Within Boltzmann equation in r²SCAN+rVV10, with Li's mass set to 52, CrLiBr₄ in P2/c, No. 13 (temperature: 300, mass of: Li, mass: 52.0) (remark: without scattering by spins) is found to have a κ_l,avg (300 K, BTE, r2SCAN, mass of one element modified) of 1.39 W/(m K), a lattice thermal conductivity along the most conductive direction at 300 K (BTE, r2SCAN, atomic mass of one element changed) of 2.18 W/(m K), a minimum over directions of the lattice thermal conductivity κ_l at 300 K from r2SCAN Boltzmann transport with mass substitution on one element of 0.55 W/(m K), a κ_L,max/κ_L,min at 300 K (r²SCAN, BTE, mass of one element modified) of 3.96, a direction-averaged κ_L at 300 K without isotope scattering (r2SCAN phonon BTE, modified atomic mass for one element) of 1.40 W/(m K) and a BTE-calculated LTC along the a axis at 300 K using r2SCAN with one element assigned a different mass of 0.55 W/(m K).
Within Boltzmann equation in r²SCAN, with Se's mass set to 32.1, La₄O₄Se₂S in Amm2, No. 38 (temperature: 300, mass of: Se, mass: 32.1) is found to have a κ_l,avg (300 K, BTE, r2SCAN, mass of one element modified) of 4.63 W/(m K), a lattice thermal conductivity along the most conductive direction at 300 K (BTE, r2SCAN, atomic mass of one element changed) of 6.40 W/(m K), a minimum over directions of the lattice thermal conductivity κ_l at 300 K from r2SCAN Boltzmann transport with mass substitution on one element of 2.69 W/(m K), a κ_L,max/κ_L,min at 300 K (r²SCAN, BTE, mass of one element modified) of 2.38, a direction-averaged κ_L at 300 K without isotope scattering (r2SCAN phonon BTE, modified atomic mass for one element) of 4.65 W/(m K) and a r²SCAN BTE mode-averaged phonon linewidth normalized by frequency at 300 K with mass substitution on one element of 2.01 %.
Li2PtO2 in Immm (temperature: 300, mass of: Li, mass: 39.1) was studied in Boltzmann equation in r²SCAN, with Li's mass set to 39.1, where its κ_l,avg (300 K, BTE, r2SCAN, mass of one element modified) equals 8.56 W/(m K), its lattice thermal conductivity along the most conductive direction at 300 K (BTE, r2SCAN, atomic mass of one element changed) equals 13.53 W/(m K), its minimum over directions of the lattice thermal conductivity κ_l at 300 K from r2SCAN Boltzmann transport with mass substitution on one element equals 5.55 W/(m K), its κ_L,max/κ_L,min at 300 K (r²SCAN, BTE, mass of one element modified) equals 2.44, its direction-averaged κ_L at 300 K without isotope scattering (r2SCAN phonon BTE, modified atomic mass for one element) equals 8.80 W/(m K) and its r²SCAN BTE mode-averaged phonon linewidth normalized by frequency at 300 K with mass substitution on one element equals 2.37 %.
SnCd₂SiAs₄ in I4̄, No. 82 (temperature: 300, mass of: As, mass: 112.4) was studied in Boltzmann equation in r²SCAN, with As's mass set to 112.4, where its κ_l,avg (300 K, BTE, r2SCAN, mass of one element modified) equals 5.99 W/(m K), its lattice thermal conductivity along the most conductive direction at 300 K (BTE, r2SCAN, atomic mass of one element changed) equals 6.24 W/(m K), its minimum over directions of the lattice thermal conductivity κ_l at 300 K from r2SCAN Boltzmann transport with mass substitution on one element equals 5.49 W/(m K), its κ_L,max/κ_L,min at 300 K (r²SCAN, BTE, mass of one element modified) equals 1.14, its direction-averaged κ_L at 300 K without isotope scattering (r2SCAN phonon BTE, modified atomic mass for one element) equals 6.05 W/(m K) and its r²SCAN BTE mode-averaged phonon linewidth normalized by frequency at 300 K with mass substitution on one element equals 1.04 %.
Within Boltzmann equation in r²SCAN+rVV10, with Hg's mass set to 112.4, AlHg₂CuTe₄ in I4̄, No. 82 (temperature: 300, mass of: Hg, mass: 112.4) is found to have a κ_l,avg (300 K, BTE, r2SCAN, mass of one element modified) of 1.64 W/(m K), a lattice thermal conductivity along the most conductive direction at 300 K (BTE, r2SCAN, atomic mass of one element changed) of 1.66 W/(m K), a minimum over directions of the lattice thermal conductivity κ_l at 300 K from r2SCAN Boltzmann transport with mass substitution on one element of 1.62 W/(m K), a κ_L,max/κ_L,min at 300 K (r²SCAN, BTE, mass of one element modified) of 1.02, a direction-averaged κ_L at 300 K without isotope scattering (r2SCAN phonon BTE, modified atomic mass for one element) of 1.65 W/(m K) and a r²SCAN BTE mode-averaged phonon linewidth normalized by frequency at 300 K with mass substitution on one element of 3.58 %.
Within Boltzmann equation in r²SCAN+rVV10, with Pb's mass set to 118.7, lead selenohypodiphosphate (Pb₂P₂Se₆) in P2₁/c, No. 14 (temperature: 300, mass of: Pb, mass: 118.7) is found to have a κ_l,avg (300 K, BTE, r2SCAN, mass of one element modified) of 0.46 W/(m K), a lattice thermal conductivity along the most conductive direction at 300 K (BTE, r2SCAN, atomic mass of one element changed) of 0.53 W/(m K), a minimum over directions of the lattice thermal conductivity κ_l at 300 K from r2SCAN Boltzmann transport with mass substitution on one element of 0.43 W/(m K), a κ_L,max/κ_L,min at 300 K (r²SCAN, BTE, mass of one element modified) of 1.23, a direction-averaged κ_L at 300 K without isotope scattering (r2SCAN phonon BTE, modified atomic mass for one element) of 0.47 W/(m K) and a r²SCAN BTE mode-averaged phonon linewidth normalized by frequency at 300 K with mass substitution on one element of 6.04 %.
Within Boltzmann equation in r²SCAN, with Mg's mass set to 65.4, ZnMg₂Te₃ in Cc, No. 9 (temperature: 300, grain: 50, mass of: Mg, mass: 65.4) is found to have a κ_l,avg (300 K, BTE, r2SCAN, mass of one element modified) of 10.07 W/(m K), a lattice thermal conductivity along the most conductive direction at 300 K (BTE, r2SCAN, atomic mass of one element changed) of 10.72 W/(m K), a minimum over directions of the lattice thermal conductivity κ_l at 300 K from r2SCAN Boltzmann transport with mass substitution on one element of 9.62 W/(m K), a κ_L,max/κ_L,min at 300 K (r²SCAN, BTE, mass of one element modified) of 1.11, a direction-averaged κ_L at 300 K without isotope scattering (r2SCAN phonon BTE, modified atomic mass for one element) of 10.34 W/(m K) and a r²SCAN BTE mode-averaged phonon linewidth normalized by frequency at 300 K with mass substitution on one element of 1.06 %.
ZrDy₂S₅ in Pnma, No. 62 (temperature: 300, mass of: Zr, mass: 178.5) was studied in Boltzmann equation in r²SCAN, with Zr's mass set to 178.5, where its κ_l,avg (300 K, BTE, r2SCAN, mass of one element modified) equals 3.10 W/(m K), its lattice thermal conductivity along the most conductive direction at 300 K (BTE, r2SCAN, atomic mass of one element changed) equals 3.39 W/(m K), its minimum over directions of the lattice thermal conductivity κ_l at 300 K from r2SCAN Boltzmann transport with mass substitution on one element equals 2.53 W/(m K), its κ_L,max/κ_L,min at 300 K (r²SCAN, BTE, mass of one element modified) equals 1.34, its direction-averaged κ_L at 300 K without isotope scattering (r2SCAN phonon BTE, modified atomic mass for one element) equals 3.13 W/(m K) and its r²SCAN BTE mode-averaged phonon linewidth normalized by frequency at 300 K with mass substitution on one element equals 1.91 %.